Task: estimate the rev-vdW-DF2 result for scission of a ring bond in cyclo[CCHCHCHCHCH]*, yielding CHCHCHCHCHC*, on Co(0001).
Answer: C-C distance in the transition state (breaking bond) 1.88 Å, magnitude of the transition state's imaginary frequency (rigid slab) 364 cm-1, net Bader charge on the adsorbate in the transition state -0.87 e and zero-point correction to the forward barrier -0.06 eV